Compound & System & Method & Remark & Thermodynamic threshold (T = 0 K) [eV] \\
\hline
gas-phase dissociative electron attachment e⁻ + V(OiPr) → V⁻ + OiPr & - & B2GP-PLYP-D3(BJ)//ωB97X-D3(BJ) & not checked against measurements & 3.50 \\
the gas-phase dissociative electron attachment e⁻ + CoHCl → CoCl + H⁻ & - & ωB97M-V//ωB97X-D3(BJ) & not checked against measurements & 1.84 \\
the gas-phase dissociative electron attachment e⁻ + GaHFCl → GaHF + Cl⁻ & - & ωB97M-V//ωB97X-D3(BJ) & not checked against measurements & 0.74 \\
gas-phase dissociative electron attachment e⁻ + TiCl(OEt) → Ti(OEt) + Cl⁻ & - & B2GP-PLYP-D3(BJ)//ωB97X-D3(BJ) & not checked against measurements; a ground state's spin is unsure & 1.88 \\
gas-phase dissociative electron attachment e⁻ + Ti(OiPr)4 → Ti(OiPr)3 + OiPr⁻ & - & r2SCAN-D4//ωB97X-D3(BJ) & not checked against measurements & 2.53 \\
gas-phase dissociative ionization e⁻ + C5Me5H → C10H15⁺ (SMILES [CH2]C1=C(C)C(C)C(C)=C1C) + H + 2 e⁻ & parent molecule: pentamethylcyclopentadiene & ωB97M-V//ωB97X-D3(BJ) & - & 10.27 \\
the gas-phase dissociative ionization e⁻ + AlClBr2 → AlBr2⁺ + Cl + 2 e⁻ & - & B2GP-PLYP-D3(BJ)//ωB97X-D3(BJ) & not checked against measurements & 12.34 \\
dissociative (e,2e) reaction of gas-phase AlS yielding Al⁺ and atomic S & - & CCSD(T)//ωB97X-D3(BJ) & not checked against measurements & 10.07 \\